{"compound": "Sr4SiGe3", "space_group": "Pmm2", "system": "Ga substituting for Ge (site 1 of 3), 1 in 12", "method": "HSEsol", "N(E) within ~0.4 eV of EF [states/eV per atom]": 0.247}
{"compound": "IrNi", "space_group": "R-3m", "method": "PBEsol", "N(E) within ~0.4 eV of EF [states/eV per atom]": 1.529}
{"compound": "V4CuTe8", "space_group": "F-43m", "method": "PBEsol", "N(E) within ~0.4 eV of EF [states/eV per atom]": 0.580, "spin polarization near EF [%]": 18.75, "shear modulus (VRH average) [GPa]": 24.39, "Young's modulus (Voigt–Reuss–Hill average) [GPa]": 64.27, "elastic stiffness c11 [GPa]": 93.75, "elastic stiffness c12 [GPa]": 41.23}
{"compound": "La4Pd4ZnSn3", "space_group": "Pm", "method": "r2SCAN", "N(E) within ~0.4 eV of EF [states/eV per atom]": 0.563, "shear modulus (VRH average) [GPa]": 24.79, "Young's modulus (Voigt–Reuss–Hill average) [GPa]": 67.14, "mixing energy relative to LaPdZn and LaPdSn in the Pnma structure [meV/atom]": 9.257, "Poisson's ratio (Hill)": 0.354, "aggregate compressional wave velocity VP [km s⁻¹]": 3.675}
{"compound": "NbW3S3Se5", "space_group": "Pm", "system": "V_Se[0] (site 1 of 5), 24-atom cell", "method": "HISS", "remark": "doubtful: the average over energy may be far from the value at the Fermi level itself, and can even change the other way", "N(E) within ~0.4 eV of EF [states/eV per atom]": 0.068}
{"compound": "rutile vanadium(IV) oxide", "system": "Ru_V, 25% Ru", "method": "MS2", "remark": "doubtful", "N(E) within ~0.4 eV of EF [states/eV per atom]": 0.430, "spin polarization near EF [%]": 82.62, "total magnetic moment per cell [μB]": 1.002, "largest local magnetic moment (spin contribution) [μB]": 1.034}
{"compound": "A15 trichromium silicide", "system": "Pd_Cr, 1 in 24", "method": "HISS", "N(E) within ~0.4 eV of EF [states/eV per atom]": 0.436}
{"compound": "In6GaSb7", "space_group": "C2/m", "system": "Sn_In (site 1 of 3), 1 in 18", "method": "HISS", "N(E) within ~0.4 eV of EF [states/eV per atom]": 0.505}